First-principles data

C15 TaV2 (Fd-3m)
functional: HSE
lowest zone-center optical phonon frequency (negative if imaginary): 19.21 cm⁻¹

ordered W0.5Mo0.5Se2 (R3m)
functional: GFN1-xTB (tight binding)
remark: doubtful: it relaxed to a cell whose proportions differ from the given one's by over 8%
lowest zone-center optical phonon frequency (negative if imaginary): 21.43 cm⁻¹

WMo3S6Te2 (P3m1)
functional: rVV10
lowest zone-center optical phonon frequency (negative if imaginary): 16.75 cm⁻¹

AuTa4 (Fmmm), -2% biaxial strain in the (010) plane
functional: PET-OMAD-S (machine-learned potential)
lowest zone-center optical phonon frequency (negative if imaginary): 28.72 cm⁻¹

BaBi2S5Sr (Cm), +3.6% shear strain between [100] and [010]
functional: r²SCAN
lowest zone-center optical phonon frequency (negative if imaginary): 49.37 cm⁻¹
relative permittivity εr (electronic contribution, averaged over directions): 8.331
n∞ (orientational average): 2.886

CoPt8 (I4/mmm), -0.75% biaxial strain in the (001) plane
functional: r²SCAN
lowest zone-center optical phonon frequency (negative if imaginary): 91.69 cm⁻¹

Ga2Hg2O5 (R3m)
functional: MACE-MPA-0+D3(BJ) (machine-learned potential)
lowest zone-center optical phonon frequency (negative if imaginary): 25.88 cm⁻¹

ordered CaGeP0.5As1.5 (C2)
functional: r²SCAN
lowest zone-center optical phonon frequency (negative if imaginary): 50.24 cm⁻¹